Sc6AlGaO2 (Fmmm) / DFT-r2SCAN / compression modulus 98 GPa
GeO2 (C2/m) / DFT-r2SCAN / compression modulus 196 GPa; vs measured: GeO2 (rutile, P42/mnm): bulk modulus = 257.6 GPa (ultrasonics)
Mg₃AgIn (Pm-3m) / HSEsol / density of electronic states g(E) within roughly 0.4 eV on either side of the Fermi level 0.292 states/eV per atom
RbMo₃Se₃(0001) (P6₃/m), 8.9 Å thick / DFT (LDA) (remark: doubtful: it includes the strain energy of another functional's geometry) / surface energy σ 1.04 J/m^2